First-principles data

Formula & Space group & Case & Method & Remark & Thermoelectric power at 600 K and a carrier density of 1e+18 cm⁻³ [uV/K] & Thermoelectric power at 600 K and a carrier density of 1e+19 cm⁻³ [uV/K] & Thermoelectric power at 600 K and a carrier density of 1e+20 cm⁻³ [uV/K] & Thermoelectric power at 600 K and a carrier density of 1e+21 cm⁻³ [uV/K] \\
\hline
AgPS & Pnma, no. 62 & n-type conduction & r2SCAN + spin-orbit coupling & The undoped crystal's own electrons and holes change the coefficient by 10 μV/K or more up to 10¹⁹ per cm³ at 600 K and up to 10²⁰ at 900 K, and the second set's often at heavier doping and lower temperature too. Those values hang on the gap, and on giving electrons and holes the same relaxation time. r2SCAN usually makes a gap too narrow. HSE06 gives these bands a gap of 0.89 eV & -145 & -389 & -261 & -73 \\